DFT results

| formula | space group | case | functional | magnetic moment [μB per atom] |
|---|---|---|---|---|
| Co<sub>2</sub>FeNi | Pmm2, orthorhombic | - | DFT-PBEsol | 1.54 |
| Co6Ga5Ge | Cmmm | - | DFT-PBEsol | 0.17 |
| UO<sub>2</sub>Br | - | atomically thin sheet | DFT (r2SCAN) | 0.25 |
| AgFeO2 | C2/c | (001) surface, 9.9 Å film | DFT (r2SCAN) | 1.15 |